When Ir2B3 (P63/mmc) is calculated with r2SCAN, the γ at τ_max is 20 % and the τ_ideal on (001) along [100] is 17.1 GPa.

We ran r2SCAN on Cr2B (I4/mcm) and found that its γ at τ_max is 30 % and its τ_ideal on (001) along [100] is 42.4 GPa.

We ran r2SCAN on tetragonal SrNiSi3 (I4mm) and found that its γ at τ_max is 22 % and its τ_ideal on (001) along [100] is 11.86 GPa.

When tetragonal HfV2B2 (I4/mmm) is calculated with r2SCAN, the γ at τ_max is 25 % and the τ_ideal on (001) along [100] is 30.5 GPa.

We ran r2SCAN on ZrB (R-3m) and found that its γ at τ_max is 8 % and its τ_ideal on (001) along [100] is 1.86 GPa.

We ran r2SCAN on Ca3Si4 (P63/m) and found that its γ at τ_max is 22 % and its τ_ideal on (001) along [100] is 6.97 GPa.

When ZrTaSb (I4/mmm) is calculated with r2SCAN, the γ at τ_max is 20 % and the τ_ideal on (001) along [100] is 6.08 GPa.

We ran r2SCAN on EuGe2-type CaSi2 (P-3m1) and found that its γ at τ_max is 25 % and its τ_ideal on (001) along [100] is 4.75 GPa.

We ran r2SCAN on tetragonal SrCo4B4 (P42/n) and found that its γ at τ_max is 20 % and its τ_ideal on (001) along [100] is 18.0 GPa.

When trigonal HfNb2C3 (P-3m1) is calculated with r2SCAN, the γ at τ_max is 20 % and the τ_ideal on (001) along [100] is 32.32 GPa.